Computed values

At the SG4 level, YZn2SbO6 in R3 shows an orientationally averaged electronic relative permittivity ε_r,∞ of 4.406, a direction-averaged n(0) of 2.099 and a linear birefringence (e-ray index minus o-ray index) of -0.033.

According to DFT-PBEsol, Cl6CsIn2K in R3 has an orientationally averaged electronic relative permittivity ε_r,∞ of 3.784 and a direction-averaged n(0) of 1.945.

According to r2SCAN+D3(BJ)-ATM, Al4BGaN6 in Cm has an orientationally averaged electronic relative permittivity ε_r,∞ of 4.590 and a direction-averaged n(0) of 2.143.

According to SG4, CaO3Ti in R3c has an orientationally averaged electronic relative permittivity ε_r,∞ of 5.798, a direction-averaged n(0) of 2.408 and a linear birefringence (e-ray index minus o-ray index) of -0.095. Measurements on CaO3Ti (Pnma) find an electronic permittivity of 6 (square of refractive index). Measurements on CaO3Ti (perovskite, Pnma) find a refractive index of 2.34 (at 589 nm) and a size of the birefringence of 0.017 (at 589 nm).

According to DFT (LDA), Cl4I2Rb2Te in I4/m has an orientationally averaged electronic relative permittivity ε_r,∞ of 3.821, a direction-averaged n(0) of 1.955 and a linear birefringence (e-ray index minus o-ray index) of 0.280.

According to DFT (r2SCAN), BrCl5In2Tl2 in P1 has an orientationally averaged electronic relative permittivity ε_r,∞ of 3.914 and a direction-averaged n(0) of 1.978.

According to DFT (LDA), AsMgSb in Pna21 (remark: doubtful) has an orientationally averaged electronic relative permittivity ε_r,∞ of 11.14 and a direction-averaged n(0) of 3.337.

According to DFT-PBEsol, Cs2NaLiSe2 in P-4m2 has an orientationally averaged electronic relative permittivity ε_r,∞ of 4.367, a direction-averaged n(0) of 2.090 and a linear birefringence (e-ray index minus o-ray index) of -0.035.

At the DFT (r2SCAN) level, Li2Se4SnSr in I-42m shows an orientationally averaged electronic relative permittivity ε_r,∞ of 5.395, a direction-averaged n(0) of 2.323 and a linear birefringence (e-ray index minus o-ray index) of -0.051.

At the r2SCAN+D4 level, Ga2Te5 in I4/m (+2.4% axial strain along [001] at fixed cross-section) shows an orientationally averaged electronic relative permittivity ε_r,∞ of 11.80 and a direction-averaged n(0) of 3.436.

At the HLE16 level, NiO6SeSr in P312 (remark: doubtful) shows an orientationally averaged electronic relative permittivity ε_r,∞ of 5.878 and a direction-averaged n(0) of 2.425.

At the DFT-PBEsol level, Fr6H2Br3Cl in Cm shows an orientationally averaged electronic relative permittivity ε_r,∞ of 2.960 and a direction-averaged n(0) of 1.720.

At the r2SCAN+D3(BJ)-ATM level, BaO6SrTi2 in Fm-3m shows an orientationally averaged electronic relative permittivity ε_r,∞ of 5.832, a direction-averaged n(0) of 2.415 and a linear birefringence (e-ray index minus o-ray index) of 0.000. Experimentally, Ba0.5Sr0.5TiO3 (alloy, Pm-3m) has an electronic permittivity of 5.48 (298 K, square of refractive index, film deposited at 50% OMR, refractive index squared) and a refractive index of 2.37 (film, at 600 nm, 298 K).

At the DFT (r2SCAN) level, CuNbO3 in C2/m (-3% (100) biaxial strain) (remark: doubtful) shows an orientationally averaged electronic relative permittivity ε_r,∞ of 5.978 and a direction-averaged n(0) of 2.445.

According to r2SCAN+D3(BJ)-ATM, CaMg5P4 in P-3m1 (+2.4% (0001) biaxial strain) has an orientationally averaged electronic relative permittivity ε_r,∞ of 7.495, a direction-averaged n(0) of 2.738 and a linear birefringence (e-ray index minus o-ray index) of 0.054.

According to DFT (r2SCAN), Br2I3InK4 in C2/m (+2% axial strain in the [010] direction) has an orientationally averaged electronic relative permittivity ε_r,∞ of 3.170 and a direction-averaged n(0) of 1.780.